{"compound": "exchange reaction RuH3(O)F(g) + SiH4(g) → RuH4(O)(g) + SiH3F(g)", "method": "ωB97X-D3(BJ)", "Ru-H distance (new bond, first product) [Å]": 1.58, "Mayer bond order of the new Ru-H bond in the first product": 0.90, "Hirshfeld atomic charge of ruthenium in product 1 [e]": 0.48, "distance between the newly bonded Si and F atoms in the second product [Å]": 1.61, "Mayer bond order between the newly bonded Si and F atoms in the second product": 1.06, "Hirshfeld partial charge q(Si) in the second product [e]": 0.43}